## baddeleyite-type hafnium dioxide, Ta-Zr pair (Ta_Hf–Zr_Hf), charge 0, spin 1/2, about C1 symmetry, nucleus: Hf with 7 O at 2.04 to 2.25 Å, 3.42 Å from the atom with the most spin
r2SCAN on HSE06 geometries results
net spin on the atom (in its Voronoi cell): 0.011 electrons